Calculations on ZrNCl (zirconium chloronitride) [P4/nmm] with r2SCAN+rVV10 yield a net magnetic moment μ of 0.0 μ_B/atom.

With r2SCAN+rVV10, we obtain for Ag3SbS4 [I-42m] a net magnetic moment μ of 0.0 μ_B/atom.